rev-vdW-DF2 gives the Ni(CO)$_{4}$/NiAl(110) adsorption system (Al/Ni-terminated, 12.8 Al/nm² preadsorbed) (slab cell with a surface area of 0.94 nm²) (remark: this method missed its lab check on clean surfaces; the surface itself rearranges; an adsorbed state may be short-lived) an adsorption energy E$_{ads}$ (negative = bound) of -0.80 eV.